With harmonic transition-state theory on r²SCAN+rVV10//rev-vdW-DF2, we obtain for the ligand-dissociation step Rh(cyclo[CH2CHCHCHCHCH])* ⟶ Rh* + cyclo[CH2CHCHCHCHCH]* at the Rh(100) surface (remark: the same calculation in rev-vdW-DF2 missed its lab check on barriers; a bond is so stretched that an adsorbate may be little more than its pieces) a log10 kf(200 °C) in s⁻¹ of 9.2, a log10 kf(300 °C) in s⁻¹ of 9.8 and a log10 kf(400 °C) in s⁻¹ of 10.2. Calculations on the band of the O-H stretch of hydrogen-bonded OH bonded to Si (mixed with the O-H stretch of weakly hydrogen-bonded OH bonded to Hf and Si; one mode per cell) at the reacting site after the step O-HfCl3* + Me2NNH2 → O-HfCl2(NHNMe2)* + HCl (earlier: HfCl4 binds at O-H and loses Cl as HCl) on hydroxylated α-cristobalite SiO2(101) (single silanols, 4.9 OH/nm²) (simulation cell of 1.6 nm²) with r²SCAN+rVV10 (remark: not checked against measurements; the product may have lower forms) yield an infrared intensity per cell for polarization perpendicular to the surface of 95 km/mol. Calculations on a free-standing (100) film of 6 cation layers cut from cubic (Fm-3m) HfO2 (with 1 H2O taken up on each face per 25 Å² cell) with one-shot HSE06 on r²SCAN+rVV10 orbitals and geometries (remark: not checked against measurements; the film left that phase as it relaxed, and what it became depends on the search) yield a surface excess energy per unit area relative to the parent crystal and gaseous H2O at 0 K, averaged over both sides of -0.158 J/m^2 and an energy with respect to the bulk monoclinic (P21/c) phase and isolated H2O at 0 K of 196.5 meV per cation. Calculations on an I atom (bonded to Ti of the surface; one of 4 alike) of intact adsorbed SiI4 on bare TiN(100) surface (adsorbate coverage of 0.86 per nm²) with r²SCAN ΔSCF on r²SCAN+rVV10 geometries (remark: not checked against measurements; partly dissociated, with a bond stretched by over 18%; at best metastable, as a reacted form is lower) yield a ΔBE(I 3d5/2) vs. I bonded to Si in SiI4(g) (adsorbate-free surface work function Φ added) of -4.75 eV, an I 3d5/2 BE shift, initial-state part (adsorbate-free surface WF added, reference: I bonded to Si in gas-phase SiI4) of -2.49 eV and an I 3d5/2 BE shift due to final-state effects, referenced to I bound to Si in SiI4 vapor (WF of the adsorbate-free surface added to the BE) of -2.26 eV. Calculations on an ordered monolayer of the carboxylic acid C7H6O2 (R-COOH → RCOO* + H*, R = phenyl, H* on a surface anion) on bare β-Ga2O3(010) (1.46 molecules per nm², 1 per cell) with rev-vdW-DF2 (remark: this kind of calculation missed its lab check; such tilts were far too large) yield a θ_tilt of the chains (vs surface normal) of 50 deg. With rev-vdW-DF2//r²SCAN+rVV10, we obtain for the reaction SiH2Cl* → SiH2* + Cl* (decomposition of an adsorbed fragment; the group's Cl moves to a surface Si atom that is three or more bonds from its site, and its Si atom bonds to a surface Si atom that is two bonds from its site) at the two atoms of one dimer (Si-SiH2Cl and Ge-Cl) on otherwise clean Si(001)-2×1 (2.36 nm² cell) (remark: not checked against measurements; a state with two lone dangling bonds may have a lower, spin-polarized form; the reference surface relaxed to a lower form) an energy of the products relative to the reactants of -0.26 eV. With DFT-HSE06, we obtain for O-site Se in alpha-quartz GeO2 (space group P3_121) (remark: this charge state isn't settled) a d_min(Se–Ge), q = +1 of 2.35 Å, a Se dopant offset from the lattice site at q = +1 of 0.71 Å, a d_min(Se–Ge), q = 0 of 2.26 Å and a Se dopant offset from the lattice site at q = 0 of 0.73 Å. Calculations on SiCl4* → SiCl3* + Cl* on Ni/Si-terminated NiSi(111) with 2.6 preadsorbed PF3 per nm² (A = 1.16 nm²) with harmonic transition-state theory on RPBE//rev-vdW-DF2 (remark: may be too fast, as any rise to the separated fragments isn't counted; the reactant is unbound in this method, so this means little) yield a log10 kf(200 °C) in s⁻¹ of -4.5, a log10 kf(300 °C) in s⁻¹ of -1.7 and a log10 kf(400 °C) in s⁻¹ of 0.3. With HISS, we obtain for a defect pair of a Zn-on-Ga antisite defect and O-site N in GaInO4Zn (space group P2/m) (ordered cation arrangement, at the O site with 1 Ga and 3 In nearest neighbours, mean distance 2.15 Å, net magnetization 1 μB in charge state +3 and 2 μB in charge state +2, metastable structure in charge state +2) (remark: it has rearranged away from the named sites; an unsure charge correction; from an extrapolated curve; such barriers missed their lab check, and real ones can be far lower) a classical barrier for electron capture at charge state +3 (configuration-coordinate diagram) of 0.07 eV, a Marcus barrier height for electron trapping at the defect with charge +3 of 0.09 eV and a Marcus hole-capture barrier, q = +2 of 1.28 eV. With ωB97M-V/SMD//B3LYP-D4, we obtain for the second transition state (TS2) of Al–As bond oxidation by Br2 in water, AlCl2(H2O)–AsH2 AlAs model cluster (3 further explicit waters, etchant at 1 mol/L, multistep oxidation; at this point: Al-As breaks) an Al-As Wiberg bond order (bond to the leaving group) of 0.18, a q_IAO(central Al) of 1.19 e and an IAO atomic charge on the departing As atom of 0.39 e. With LAK + Landauer transport, we obtain for the Cl-decorated (11-23)[1-100] symmetric tilt grain boundary in hcp Ru (substitutional solute on the Ru site, 3.63 atoms nm⁻²) (remark: the same calculation in r2SCAN missed its lab check on pure metals' clean boundaries; the solute changed the boundary's structure; may not be converged) a solute-induced increase in specific grain boundary resistance of 0.15 fΩ m², a specific resistance (resistance × area) of 0.807 fΩ m², a 1 − T̄ (T̄ = mean electron transmission probability) of 58.5 % and a Landauer–Büttiker conductance per unit area of 0.7252 ×10¹⁵ S/m². With DFT-PBEsol, we obtain for the solute Mn on the (111) surface of Ir (space group Fm-3m) (substitutional Mn in the topmost Ir layer midway between close-packed steps (type B, triangular microfacet), Mn–Mn spacing 8.1 Å in the step direction, unreconstructed vicinal (332) with 12.5 Å terraces) a magnetic moment on the Mn atom of 3.3 Bohr magnetons. Calculations on one H2 molecule in a-Ta3N5 (at one cell's bottleneck, in a ring of 4 Ta and 4 N atoms, centred 1.98 Å from the nearest atom of the undisturbed glass, closest contact H to N 1.89 Å) with r²SCAN+rVV10 (remark: not checked against measurements; a learned potential made the glass; for the intact gas, which may also react with the glass) yield a permeation barrier (highest point on the lowest-barrier path through the glass, relative to the free gas) of 1.99 eV, a diffusion barrier (highest point on the lowest-barrier path through the glass, relative to the lowest-energy site) of 1.87 eV and a zero-point vibrational energy correction to the permeation barrier height of 0.18 eV. Calculations on La migration by the vacancy mechanism in IrSi (space group Pnma) (on Si's site, paired with a vacancy of Si, axes b < a < c) with DFT-r2SCAN (remark: not checked against measurements; an upper bound; activation energies built on it missed their lab check) yield an energy barrier for migration parallel to [010] of 2.31 eV, an upper estimate of the hopping barrier for two-dimensional migration within the (001) plane of 3.15 eV and an upper bound on the 3D migration barrier of 3.24 eV. With finite-field PBEsol, we obtain for those unreacted Si-H bonds that were held in place (11 per cell) around the step Si-H* + HfCl4 → Si-HfCl3* + HCl on H–Si(110) (one Si–H bond per surface Si) (simulation cell of 1.3 nm²) (remark: not checked against measurements; each bond is taken as a local mode) a total IR int. of their str. modes (before step, out-of-plane E-field) of 86 km/mol. With DFT-HSE06, we obtain for Al substituting for the C atom at a dangling-bond site (three Si back bonds) near the interface between SiO2 and the polar faces of 4H-SiC (0.9 Å inside 4H-SiC from interface 2, SiO2/4H-SiC on the (000-1) C face) (remark: one site in one model; its depth differs with its charge) a net magnetic moment (spin only) in charge state +3 of 1 Bohr magnetons, a minimum bond length at the Al atom (Al–O bond), charge state +3 of 1.877 Å, an intrinsic atomic orbital (IAO) partial charge of Al in charge state +3 of 0.90 e and a maximum Hirshfeld spin moment on a single atom (Al), charge state +3 of 0.51 Bohr magnetons. Calculations on the gas-phase oxidative addition Ir(CH2CHCH2)(CO)3 + CH4 → IrH(CH2CHCH2)(CH3)(CO)3 with PW6B95-D3(BJ)//ωB97X-D3(BJ) (remark: the same calculation in ωB97M-V missed its lab check on activation energies) yield a ΔH‡(298 K) relative to separated reactants on the singlet surface of 170.9 kJ/mol. With rev-vdW-DF2, we obtain for a single F atom adsorbed on clean TaC(100) (remark: the same calculation in r2SCAN+rVV10 missed its lab check on barriers) a ΔE_hop, easy direction of 1.112 eV. With DFT-r2SCAN, we obtain for an O atom (bonded to 3 In and 1 Ga; 2.56 Å from the defect) at an O vacancy holding two H (charge +2; as one H on metal and a hydroxyl; the missing O was bonded to 4 In; nearest metals In at 2.1 Å, In at 2.2 Å, In at 2.5 Å, In at 2.6 Å and Ga at 3.6 Å) in amorphous In-Ga oxide (In:Ga = 2:1) (remark: not checked against measurements; a learned potential made the glass; without the cell's charged background, about 0.2 eV higher per unit of positive charge; with the core hole its sign may differ) an O 1s binding energy shift in the initial-state approximation, relative to the O mean in the pristine film of 0.46 eV and an initial-state chemical shift of the O 1s XPS binding energy from the same atom's defect-free value of 0.37 eV. Calculations on an O atom (bonded to 4 Ga; 3.44 Å from the defect) at interstitial H (charge +1; as a hydroxyl; nearest metals Ga at 2.4 Å, Ga at 2.5 Å, In at 3.0 Å, Ga at 3.2 Å and Ga at 3.3 Å) in amorphous In-Ga oxide (In:Ga = 1:2) with DFT-r2SCAN (remark: not checked against measurements; a learned potential made the glass; includes a lasting rearrangement of the glass; without the cell's charged background, about 0.2 eV higher per unit of positive charge; with the core hole its sign may differ) yield an O 1s binding energy shift in the initial-state approximation, relative to the O mean in the pristine film of 0.97 eV and an initial-state chemical shift of the O 1s XPS binding energy from the same atom's defect-free value of -0.13 eV. With a mean-field microkinetic model on r²SCAN+rVV10//rev-vdW-DF2 (worse than guessing on published processes), we obtain for thermal ALD of NiAl on Al-terminated NiAl(100) from Ni(tmeda)Cl2, then Al(N(CH3)2)3, then H2 (doses: 10 Pa for 2 s then 100 Pa for 10 s then 100 Pa for 10 s, with 5 s purges, tmeda: tetramethylethylenediamine) (remark: this model missed its lab check; growth from the precursor alone may be false; the precursor already loosens a ligand as it lands; the model has no sink for the precursor's carbon, so any that stays limits growth; the precursor may be bound too weakly, as this method favours another spin; saturation is unsure, as dense layers rebuild the surface; self-limited growth, off the film's composition, with solid C favoured) a net Al atom uptake per ALD cycle at 100 °C of 0.052 atoms/nm² and a net Ni atom uptake per ALD cycle at 100 °C of 0.16 atoms/nm². With LAK on r²SCAN geometries, we obtain for Be-substituted Si (Fd-3m, dopant site fraction 3.12%, dopant density 1.5×10²¹ cm⁻³) (periodically repeated neutral dopants, lattice constants fixed at the undoped r2SCAN values, no SOC) (remark: the same calculation in HSE06 missed its lab check) an optical effective mass of the undoped host at the same hole concentration in the rigid-band approximation of 0.451 m_0 and an unscreened ħω_p (undoped host, rigid bands, same hole concentration) of 3.08 eV. With r²SCAN on r²SCAN+rVV10 geometries, we obtain for the reaction Al-O + H2 → Al-H + H-O of one molecule with one Al-O bond in a-Al2SiO5 (one typical reaction site, bond length 1.87 Å, first shell of the attacked Al: 5 O, of the leaving O: 4 Al at 84°, 123° and 138° to the bond) (remark: barely checked against measurements; a learned potential made the glass; probably about 0.2 eV too low, to judge by coupled cluster on molecules; the search is unsure in glasses with a metal) an energy of the activated complex relative to the free gas and the bare glass of 2.91 eV and a barrier height from the molecule's lowest-energy configuration adjacent to the bond of 2.56 eV. Calculations on the reaction Si-O + CH3OH → Si-OCH3 + H-O of one molecule with one Si-O bond in non-crystalline SiO2 with 1 mol of OH per 6 mol of Si (simulation cell Si36O75H6) (local geometry of one site selected for a low transition state: Si–O 1.63 Å, Si–O–Si 138°, 4 O nearest neighbours at the attacked Si, 2 Si at the leaving O) with r²SCAN on r²SCAN+rVV10 geometries (remark: barely checked against measurements; the glass is a bond-switching model; probably about 0.2 eV too low, to judge by coupled cluster on molecules) yield an energy of the activated complex relative to the free gas and the bare glass of 0.45 eV and a barrier height from the molecule's lowest-energy configuration adjacent to the bond of 0.74 eV. Calculations on Sb on Al's site in Ga3AlP4 (space group P-43m) (an ordered alloy) with r²SCAN with HSE06 band edges (remark: such peaks were too low in GaN) yield a PL band maximum ħω_max for radiative capture of a CBM electron in charge state +2 of 0.96 eV. Calculations on Y,H-codoped t-ZrO2 (P42/nmc) with 6.25% Y on the cation sublattice and 3.12% H on the anion sublattice (zero pressure, one Zr30Y2O62H2 SQS) with DFT-r2SCAN (remark: not checked against measurements) yield a pseudocubic short-axis length of 5.104 Å, an intermediate pseudocubic lattice parameter of 5.108 Å and a largest pseudocubic lattice parameter of 5.224 Å. With HSE06 ΔSCF on r²SCAN+rVV10 geometries, we obtain for a C atom (bonded to 3 H and C; one of 3 alike) of intact adsorbed GaEt3 on a-Al2O3 with F coverage of 7.2 nm⁻² (adsorbate coverage of 0.90 per nm²) (remark: not checked against measurements; one small patch, and a learned potential made the glass; the surface is metastable, as it has a lower form; a bond of the surface opens) a BE(C 1s) − BE(C 1s of C bonded to 3 H and C in gaseous GaEt3) of 0.47 eV. With rev-vdW-DF2, we obtain for the SiCl4 adsorbate on a C54-type TiSi2(111) slab with Si termination and 3.7 preadsorbed N(CH3)2 per nm² (A = 1.36 nm²) a largest Cl-Si bond length inside the adsorbate of 2.04 Å. With r²SCAN+rVV10, we obtain for zinc blende AlN with Be on 25% of the cation sites and Si on 25% of the cation sites (stress-free, one quasi-random Al24Be12Si12N48 cell) an effective coordination of Al atoms of 3.9, an average bond length lav of Al of 1.869 Å, an effective coordination of Si atoms of 3.9, an average bond length lav of Si of 1.755 Å, an effective coordination of Be atoms of 3.7 and an average bond length lav of Be of 1.780 Å. Calculations on one impact of a neutral 25 eV Kr atom on Mo(110), with half a layer of O in threefold hollows (2×1) (incident along the normal, on a line that passes 0.97 Å from Mo 0.1 Å below the top and 1.70 Å from Mo at the top, slab at 0 K, depths below the host's highest atom, negative above it) with r²SCAN molecular dynamics (remark: one trajectory, not a mean) yield a lattice kinetic energy of the slab at time 1.3 fs of 0.00 eV, a lattice kinetic energy of the slab at time 9.8 fs of 0.00 eV, a lattice kinetic energy of the slab at time 18.4 fs of 0.00 eV, a lattice kinetic energy of the slab at time 27.1 fs of 0.03 eV, a lattice kinetic energy of the slab at time 36.3 fs of 0.55 eV and a lattice kinetic energy of the slab at time 40.7 fs of 2.51 eV. Calculations on a Zn atom (bonded to 4 O at 1.87 to 1.99 Å) in non-crystalline Ga-Zn oxide of metal composition Ga:Zn = 2:1 (quenched, defect-free, sample ID 8) with DFT-r2SCAN (remark: such values missed their lab check; a learned potential made the glass; the sign means little, as η is near 1) yield a C_Q (e²qQ/h) of ⁶⁷Zn of 20.2 MHz and an electric field gradient asymmetry parameter of 0.95. Calculations on the etch step (*N)2(*NH)SiF + H2O(g) → (*N)2SiF(OH)···*NH2 (H2O adding across the Si-N back bond (to *NH)) on a-Si3N4 with 4.3 NH2/nm² and 4.3 NH/nm² (reactive Si (initial bond lengths to F, N, N, N of 1.61, 1.70, 1.78, 1.82 Å), 1.16 nm² supercell) with transition-state theory on HSE06-D3(BJ)//r²SCAN+rVV10 (remark: r2SCAN+rVV10 missed its lab check on barriers; its edge-sharing tetrahedra may be unusually reactive; one patch of a glass that a learned potential made; one site of one small amorphous model; the surface is metastable, as it has a lower form) yield a log10 of the rate of passage through the TS in s⁻¹ per free site from the gas-phase reactant at 1 Torr and 25 °C of -26.2, a log10 of the rate of passage through the TS in s⁻¹ per free site from the gas-phase reactant at 1 Torr and 250 °C of -14.2, a log10 of the rate of passage through the TS in s⁻¹ per free site from the gas-phase reactant at 1 Torr and 600 °C of -7.7, a log10(k/s⁻¹) for barrier crossing from the adsorbed state at 25 °C of -25.6, a log10(k/s⁻¹) for barrier crossing from the adsorbed state at 250 °C of -9.3 and a log10(k/s⁻¹) for barrier crossing from the adsorbed state at 600 °C of -0.6.